First-principles data

- amorphous InGaZnO4 with a low mass density of 4.75 g cm⁻³, Ga atom (bonded to 4 O; 3.01 Å from the defect) at an O vacancy (charge +2; the missing O was bonded to 1 In and 2 Ga; nearest metals In at 2.0 Å, Ga at 2.7 Å, Ga at 3.0 Å, Ga at 3.2 Å and Ga at 3.7 Å): HSE06 on r²SCAN geometries (remark: such values missed their lab check; a learned potential made the glass; includes a lasting rearrangement of the glass) C_Q (e²qQ/h) of ⁷¹Ga 29.0 MHz